Crystal; Symmetry; System; Theory; Remark; Highest zone-center phonon [cm⁻¹]
trigonal K3ClBr2; No. 164; at 1 GPa; GGA-PBEsol; without LO-TO splitting; 176